DFT results

rhombohedral GeBiSbSe4 (R3m, no. 160), constrained to the SnBiSbSe4 lattice; r²SCAN+rVV10; calculated E_gap: 0.22 eV
LaIr3 (R-3m), at 8 GPa; r²SCAN; density of states within about 0.4 eV of the Fermi energy: 0.812 states/eV per atom
monoclinic AlAuInAs3 (Cm, no. 8); PET-OMat-S (machine-learned potential); G_H: 8.34 GPa; VRH Young's modulus: 23.88 GPa; ν_H: 0.432; speed of sound (longitudinal, polycrystalline): 3.411 km s⁻¹; transverse wave speed c_T in a polycrystalline solid: 1.179 km s⁻¹; θ_D from the mean sound velocity: 134.7 K
orthorhombic CuIrMn2 (Pmmm, no. 47); GGA-PBE; formation energy: -0.09 eV atom⁻¹
tetragonal NbBiBa2O6 (P4/mmm, no. 123), P = 3 GPa; GGA-PBE; density of states within about 0.2 eV of the Fermi energy: 0.124 states/eV per atom
triclinic Fe2MnMg2O5 (P1, no. 1); PBE+U; mean atomic volume: 10.3 Å³/atom
gamma′-NiFe3N; GGA-PBE; Fermi-level density of states: 1.008 states/eV per atom; spin polarization P close to the Fermi level: -42.64 %; largest atomic spin magnetic moment: 2.246 Bohr magnetons
monoclinic ordered Sn0.125Si0.875C (Cm, no. 8); HSE06@PBE; calculated E_gap: 2.55 eV
tetragonal ordered Sn0.5Ge0.5O2 (P-421m, no. 113); r²SCAN; mean atomic volume: 10.7 Å³/atom
tetragonal ordered Sr0.5Ca0.5SnO3 (P4/mmm, no. 123); rigid-ion Morse (force field); elastic modulus C44: 83.06 GPa
rhombohedral ordered Mg0.5Zn0.5O (R3m, no. 160), +2.4% biaxial strain in (0001), no Poisson relaxation; GGA-PBEsol (remark: without LO-TO splitting); highest Γ-point phonon frequency: 581 cm-1
rhombohedral lithium gallium telluride (R-3m, no. 166); GGA-PBEsol; density of states within about 0.2 eV of the Fermi energy: 0.374 states/eV per atom; average Fermi velocity: 4.703 10⁵ m/s